Computed values

Formula; Symmetry; Case; Method; Energy of formation [eV]
TaNbC; P3m1; neutral C vacancy, carbon-rich environment; DFT (r2SCAN); 3.38
Li2BeO2; I-42d; neutral O vacancy, oxygen-rich environment; DFT (r2SCAN); 7.48
Sr4CuFe3O12; Im-3m; neutral O vacancy, O-rich; DFT (r2SCAN); 0.17
CdAl3SnAs5; P1; neutral Cd vacancy, cadmium-rich environment; r2SCAN+rVV10; 3.02
Y5Ir13; P-6m2; neutral Ir vacancy, iridium-rich environment; DFT (r2SCAN); 0.66
Ag2HgSnTe2S2; C2; neutral Ag vacancy, Ag-rich; r2SCAN+rVV10; 0.46
La4Pt6O19; I23; neutral O vacancy, oxygen-rich environment; DFT (r2SCAN); 1.98
KNa2CuAgAuAs2; P-1; neutral Ag vacancy, Ag-rich; DFT (r2SCAN); 0.77
L12 FePd3; -; neutral Fe vacancy, iron-rich environment; DFT (r2SCAN); 1.60
KCu3S2; P-3m1; neutral Cu vacancy, copper-rich environment; DFT (r2SCAN); 1.04
YbZrS3; R-3; neutral S vacancy, S-rich; r2SCAN+rVV10; 4.57
Ca3Ga2V3O12; Ia-3d; neutral Ga vacancy, gallium-rich environment; DFT (r2SCAN); 1.57
Sr2AlSbO6; Fm-3m; neutral O vacancy, oxygen-rich environment; DFT (r2SCAN); 4.24
Bi2Mg8Te5; I-4m2; neutral Te vacancy, tellurium-rich environment; r2SCAN+rVV10; 3.88
SrLa7Cr4Ru4O24; P1; neutral O vacancy, oxygen-rich environment; DFT (r2SCAN); 4.04
Y3As2Se; Immm; neutral Se vacancy, selenium-rich environment; DFT (r2SCAN); 4.76
Hf3PdPtAuAl2Sb; P3m1; neutral Pt vacancy, platinum-rich environment; DFT (r2SCAN); 4.72
Nb3Al2C; P4_132; neutral Al vacancy, aluminum-rich environment; DFT (r2SCAN); 2.87
Sr3MgCdAs2Se2; P2/m; neutral Se vacancy, Se-rich; r2SCAN+rVV10; 5.20
α-LiAlO2; R-3m; neutral Al vacancy, Al-rich; DFT (r2SCAN); 12.59
Heusler Pd2MnAl; -; neutral Mn vacancy, manganese-rich environment; DFT (r2SCAN); 1.34
Pd6Zn2B; Fm-3m; neutral Zn vacancy, zinc-rich environment; DFT (r2SCAN); 2.46
CuSc3O6; Ibca; neutral O vacancy, oxygen-rich environment; DFT (r2SCAN); 1.92
WFePt2; P4/mmm; neutral Fe vacancy, iron-rich environment; DFT (r2SCAN); 1.65